1. MgRu2Ge2 (I4/mmm), Li substituting for Mg, 1 in 5: r2SCAN N(E) within ~0.4 eV of E_F 0.443 states/eV per atom
2. Mo₂WTaSe₈ (Cm), neutral interstitial Mo, 24-site supercell: HSE06 (remark: doubtful: the cells may differ in a second way, such as a distortion that only some of them made, so their differences needn't come from the stated change) N(E) within ~0.4 eV of E_F 0.098 states/eV per atom
3. ordered W₀.₂₅Mo₀.₇₅ (P2/m), neutral N at an interstitial site, 32-site supercell: TASK N(E) within ~0.4 eV of E_F 0.567 states/eV per atom
4. Cu₂GeS₃ (copper germanium sulphide) (Imm2), Zn atom occupying a Cu lattice site, sublattice concentration 1/10: LDA N(E) within ~0.4 eV of E_F 0.127 states/eV per atom
5. Hf₂CN (R3m): vdW-DF3-opt1 N(E) within ~0.4 eV of E_F 0.335 states/eV per atom
6. Ta2AlC MAX phase (P63/mmc), Li substituting for Ta, 1 in 16: optB86b-vdW N(E) within ~0.4 eV of E_F 0.307 states/eV per atom
7. MoTiW₂Te₈ (P-6m2): HSE06 N(E) within ~0.4 eV of E_F 0.124 states/eV per atom
8. CuMoZr₂ (Fm-3m), W atom occupying a Mo lattice site, sublattice concentration 1/8: AM05 N(E) within ~0.4 eV of E_F 0.736 states/eV per atom
9. Bi₂GaZr₃TaHf₂ (Amm2): HSE06 N(E) within ~0.4 eV of E_F 0.418 states/eV per atom
10. PtS (platinum monosulfide) (Fm-3m): PBEsol N(E) within ~0.4 eV of E_F 0.461 states/eV per atom, polycrystalline shear modulus in the Voigt-Reuss-Hill approximation 35.53 GPa, modulus of elasticity (Hill average) 99.96 GPa, elastic stiffness coefficient c11 318.5 GPa, elastic stiffness coefficient c12 109.0 GPa, elastic stiffness coefficient c44 13.67 GPa
11. Zn₂CuAg (I-4m2), neutral Cu antisite on the Ag site, 36-site supercell: PBEsol N(E) within ~0.4 eV of E_F 0.229 states/eV per atom
12. ZrPd14Sn (P4/mmm), neutral O interstitial, 32-atom cell: HSE06 N(E) within ~0.4 eV of E_F 0.581 states/eV per atom